DFT results

## bare Ir(111), ordered monolayer of the phosphonic acid C11H25O3P (R-PO(OH)2 → RPO3H* + ½ H2, R = undecyl), 5.24 molecules per nm², 1 per cell
optB88-vdW on rev-vdW-DF2 geometries results
remark: not checked against measurements; noisy by about 0.05 eV
work function of the bare surface: 5.77 eV

## pristine (110) facet of Cu, ordered monolayer of the thiol C10H5F17S (R-SH → RS* + ½ H2, R = 1H,1H,2H,2H-perfluorodecyl), 2.79 molecules per nm², 1 per cell
r2SCAN+rVV10 on rev-vdW-DF2 geometries results
remark: not checked against measurements
work function of the bare surface: 4.56 eV

## bare Ni(111), ordered monolayer of the sulfonic acid C4H10O3S (R-SO3H → RSO3* + ½ H2, R = butyl), 4.81 molecules per nm², 1 per cell
optB88-vdW on rev-vdW-DF2 geometries results
remark: not checked against measurements; noisy by about 0.05 eV
work function of the bare surface: 5.38 eV

## bare Pt(111), ordered monolayer of the alcohol C4H10O (R-OH → RO* + ½ H2, R = butyl), 3.75 molecules per nm², 1 per cell
optB88-vdW on rev-vdW-DF2 geometries results
remark: not checked against measurements; noisy by about 0.05 eV
work function of the bare surface: 6.00 eV

## bare Al(111), ordered monolayer of the amine C6H7N (R-NH2 → RNH2*, R = phenyl), 4.15 molecules per nm², 2 per cell
BEEF-vdW on rev-vdW-DF2 geometries results
remark: not checked against measurements
work function of the bare surface: 4.27 eV